Calculated properties

formula; case; theory; remark; result
Co(0001) (clean surface); "reaction BuPO3H2 → C4H10O3P* + H* (by C-H scission; BuPO3H2 = butylphosphonic acid), 1.47 nm² supercell"; r2SCAN+rVV10; not checked against measurements; ΔE_rxn (separated reactants → adsorbed products) -1.42 eV
amorphous 1:3:6 indium-gallium-zinc oxide; O atom (neighbours Ga at 1.83 Å (which has 4 O), Zn at 1.95 Å (4 O), Zn at 1.95 Å (4 O)), defect-free, melt-quenched sample 3, broadened by 1 eV, energy scale aligned to the experimental peak of ZnO; r2SCAN with half a core hole; "such values missed their lab check; a learned potential made the glass"; "O K-edge onset energy (σ = 0.25 Mb) 532.23 eV; E_centroid (O K-edge XAS, 528–548 eV) 539.00 eV; O K-edge XAS peak position (1st of 2 peaks) 536.5 eV; hν at the 2nd of 2 O K-edge absorption maxima 544.0 eV"
the gas-phase dissociative electron attachment e⁻ + GeH(OMe) → GeH⁻ + OCH3; -; CCSD(T)//ωB97X-D3(BJ); not checked against measurements; thermochemical threshold E_th(0 K) 2.68 eV
bilayer α-In2Se3 with oppositely polarized layers (tetrahedral sides outward) in AbBcA BaCcB registry; sites labeled bottom to top, uppercase for anions, carriers induced equally by top and bottom gates, Fermi-Dirac occupations at 300 K, frozen geometry; r2SCAN+rVV10; not checked against measurements; "fraction of carriers in layer 1 from the bottom at an electron density of 0.3×10¹³ cm⁻² 0.49; fraction of carriers in layer 2 from the bottom at an electron density of 0.3×10¹³ cm⁻² 0.51; fraction of carriers in layer 1 from the bottom at an electron density of 1×10¹³ cm⁻² 0.49; fraction of carriers in layer 2 from the bottom at an electron density of 1×10¹³ cm⁻² 0.51; fraction of carriers in layer 1 from the bottom at an electron density of 3×10¹³ cm⁻² 0.49; fraction of carriers in layer 2 from the bottom at an electron density of 3×10¹³ cm⁻² 0.51"
magnesium monoxide; B_i diffusion, path: the lowest for long-range travel, charge +3; HSE06; not checked against measurements; "lowest principal value of the migration dipole tensor, P_saddle − ⟨P_ground⟩ with the ground state averaged over its orientations (positive when it dilates the lattice) -6.7 eV; middle eigenvalue of ΔP = P_saddle − ⟨P_ground state⟩, with ⟨ ⟩ the average over orientations (positive for lattice expansion) 4.6 eV; highest principal value of the activation elastic dipole tensor (saddle point minus orientation-averaged ground state, positive for expansion) 20.4 eV"
reaction RuCl(CO)* → Ru(CO)* + Cl* on Ru/Si-terminated CsCl-type RuSi(110); -; optB88-vdW//rev-vdW-DF2; this method puts whole depositions too far uphill; Δ_rE for separately adsorbed species 0.82 eV
gas-phase reaction V(NtBu)F3 → V(NtBu)F2 + F; -; r2SCAN-D4//PBE0-D3(BJ); -; BDE_298 526.5 kJ mol⁻¹
reaction Ru(EtCp)2(g) + 14 HCOOH(g) → Ru(s) + 28 CO(g) + 23 H2(g); -; rev-vdW-DF2; this method missed its lab check, putting depositions too far uphill; "E_elec(products) − E_elec(reactants) 35.38 eV; Gibbs reaction energy at 200 °C, all gases at 1 bar each 5.43 eV; Gibbs reaction energy at 300 °C, all gases at 1 bar each 0.44 eV; Gibbs reaction energy at 400 °C, all gases at 1 bar each -4.58 eV"
free-standing (101) slab of nonpolar orthorhombic (Pbcn) HfO2 with 8 cation layers; hkl relative to a 4.9 Å × 5.7 Å × 5.2 Å cell, unpassivated; r2SCAN+rVV10; not checked against measurements; "ECN of cation layer 1 from each surface, averaged over the two sides 5.1; ECN of cation layer 2 from each surface, averaged over the two sides 5.4; ECN of cation layer 3 from each surface, averaged over the two sides 5.7; ECN of cation layer 4 from each surface, averaged over the two sides 5.9"
bare amorphous InGaZnO4; etch step HCl(g) → Cl (on 2 Zn) + H (on 1 O) (HCl splitting its H-Cl bond, starting over In and O), 1.16 nm² cell; rev-vdW-DF2//r2SCAN+rVV10; "not checked against measurements; one patch of a glass that a learned potential made"; ΔE_rxn (separated reactants → product) -2.28 eV
the reaction cyclo[C(CCH)CHCHCHCH]* → cyclo[C(CCH)CCHCHCH]* + H* on Al/Ir-terminated IrAl(110); -; RPBE//rev-vdW-DF2; not checked against measurements; Δ_rE for separately adsorbed species -0.16 eV
non-crystalline In-Ga oxide of metal composition In:Ga = 1:1; "O atom (bonded to 1 In and 2 Ga; 3.71 Å from the defect) at an O vacancy holding one H (charge +1; as H on metal; the missing O was bonded to 1 In and 3 Ga; nearest metals Ga at 1.8 Å, In at 2.0 Å, Ga at 2.5 Å, Ga at 2.7 Å and Ga at 3.0 Å)"; LAK on r2SCAN geometries; "such values missed their lab check; a learned potential made the glass"; ¹⁷O C_Q 3.76 MHz